Simulation summary

r²SCAN+rVV10 gives the reaction O-TaCl4* + AlMe3 → O-TaMeCl3* + AlMe2Cl (ligand swap with a co-reactant; following O-H* + TaCl5 → O-TaCl4* + HCl; the grafted Ta is bonded to one O and one OH of the surface) on α-cristobalite SiO2(101) with 4.9 single silanols per nm² (1.63 nm² cell) a length of the newly formed Ta-C bond in the product of 2.13 Å.